First-principles data

crystal, space group, case, method, remark, result
LiGaAs2O7, C2, -, r²SCAN, -, formation enthalpy -1.68 eV per atom
niobium nitride, I41md, -, r²SCAN, -, Fröhlich coupling constant α for electrons 0.055; polaronic binding energy of a conduction electron 3.7 meV; electron polaron effective mass 0.52 m0; Fröhlich α (holes) 0.067; hole-polaron binding energy Eb 4.5 meV; m_pol (holes) 0.89 m0
CsIn3, I-4m2, -, r²SCAN, -, rms atomic displacement of cesium per Cartesian direction at 0 K 0.054 angstrom; rms atomic displacement of indium per Cartesian direction at 0 K 0.046 angstrom
ZrAl8C7, R-3m, electrons, r2SCAN + spin-orbit coupling, "The undoped crystal's own electrons and holes change the coefficient by 10 μV/K or more up to 10²⁰ per cm³ at 300 K, up to 10²⁰ at 600 K and up to 10²⁰ at 900 K, and the second set's often at heavier doping and lower temperature too. Those values hang on the overlap, and on giving electrons and holes the same relaxation time. r2SCAN can close a real gap. HSE06 gives these bands a gap of 0.30 eV", thermopower S with 1e+18 carriers/cm³ at 300 K -72 uV/K; thermopower S with 1e+19 carriers/cm³ at 300 K -74 uV/K; thermopower S with 1e+20 carriers/cm³ at 300 K -86 uV/K; thermopower S with 1e+21 carriers/cm³ at 300 K -21 uV/K
ordered HgGe0.5Si0.5P2, I-4, -, r²SCAN, -, u_rms of Hg along c at 298 K 0.133 angstrom; root-mean-square displacement of mercury perpendicular to the c axis at 298 K 0.125 angstrom; u_rms of Ge along c at 298 K 0.084 angstrom; root-mean-square displacement of germanium perpendicular to the c axis at 298 K 0.085 angstrom; u_rms of Si along c at 298 K 0.083 angstrom; root-mean-square displacement of silicon perpendicular to the c axis at 298 K 0.084 angstrom
LiFeMoO4Cl, P21/m, -, r2SCAN+U, without LO-TO splitting, maximum zone-center phonon frequency (no LO-TO splitting) 947 cm⁻¹
CaZnO2, Pnma, -, r²SCAN, -, strongest IR peak position 282 cm⁻¹; IIR of the strongest band 474 km/mol; total IR intensity 2498 km/mol; highest longitudinal-optic (LO) polar mode frequency 632 cm⁻¹
Ca2P2S6, P21/c, holes, r2SCAN + spin-orbit coupling, -, peak τ-scaled power factor σS²/τ at 300 K 15 ×10¹⁰ W/(m K² s); peak τ-scaled power factor σS²/τ at 600 K 21 ×10¹⁰ W/(m K² s); peak τ-scaled power factor σS²/τ at 900 K 21 ×10¹⁰ W/(m K² s)
holmium oxyfluoride, R-3m, -, r²SCAN, -, "constant-volume specific heat (Cv, 298 K) 0.309 kJ/(kg K)"
SrAlSiH, P3m1, -, r²SCAN, -, optical permittivity ε_opt 11.3; phonon contribution to the static permittivity 6.06; index of refraction (n) 3.36; birefringence δ 0.357; sub-bandgap reflectance 0.293; electronic polarisability 14.2 Å³ per formula unit
cobalt antimony sulfide, P213, -, r²SCAN, -, rms atomic displacement of cobalt per Cartesian direction at 298 K 0.060 angstrom; rms atomic displacement of antimony per Cartesian direction at 298 K 0.062 angstrom; rms atomic displacement of sulfur per Cartesian direction at 298 K 0.066 angstrom
D03 TaW3, -, at 300 K, r²SCAN, -, Λ_median of heat-carrying phonons 170 nm; median group velocity of heat-carrying phonons 2.5 km s⁻¹; median relaxation time τ of the heat carriers 56 ps
ordered MoSe1.5S0.5, P-6m2, electrons, r2SCAN + spin-orbit coupling, "The undoped crystal's own electrons and holes change the coefficient by 10 μV/K or more up to 10¹⁸ per cm³ at 600 K and up to 10¹⁹ at 900 K, and the second set's often at heavier doping and lower temperature too. Those values hang on the gap, and on giving electrons and holes the same relaxation time. r2SCAN usually makes a gap too narrow", thermopower S with 1e+18 carriers/cm³ at 600 K -247 uV/K; thermopower S with 1e+19 carriers/cm³ at 600 K -325 uV/K; thermopower S with 1e+20 carriers/cm³ at 600 K -141 uV/K; thermopower S with 1e+21 carriers/cm³ at 600 K -18 uV/K
beta-strontium cyanamide, -, at 300 K, r²SCAN, -, frequency at 50% cumulative lattice thermal conductivity for 100 nm grains 82 cm⁻¹; frequency at 90% cumulative lattice thermal conductivity for 100 nm grains 156 cm⁻¹
CdBeSe2, Cm, at 600 K, r²SCAN, -, lattice thermal conductivity along the a axis within a single 100 nm grain 1.4 W m⁻¹ K⁻¹; grain-interior phonon thermal conductivity parallel to b at 100 nm grain size 2.5 W m⁻¹ K⁻¹; grain-interior phonon thermal conductivity parallel to c at 100 nm grain size 1.8 W m⁻¹ K⁻¹
Ca4BiAsO, I4mm, -, r²SCAN, -, rms atomic displacement of calcium per Cartesian direction at 0 K 0.054 angstrom; rms atomic displacement of bismuth per Cartesian direction at 0 K 0.034 angstrom; rms atomic displacement of arsenic per Cartesian direction at 0 K 0.045 angstrom; rms atomic displacement of oxygen per Cartesian direction at 0 K 0.059 angstrom